DFT results

| Compound | Space group | Method | Result |
|---|---|---|---|
| ZrCu4Ag | F-43m | DFT-PBEsol | bulk modulus 158 GPa |
| Ge3As2P | C2/m, No. 12 | DFT-r2SCAN | shear modulus 18 GPa; Young's modulus 44 GPa |
| SnSe3 | P21/m | rev-vdW-DF2 | energy of formation -0.17 eV per atom |
| PtMnO4 | P2_1/c, No. 14 | DFT-HSE06 | computed least direct gap 1.65 eV |